Computed values

Within PET-OMAD-S+D3(BJ) (machine-learned potential), thoreaulite (Ta2SnO6) (under uniaxial strain of -1% in the [010] direction) is found to have a strain energy per atom of 0.531 meV atom⁻¹ and a stress along the uniaxial loading direction (positive for tension) of -1.348 GPa.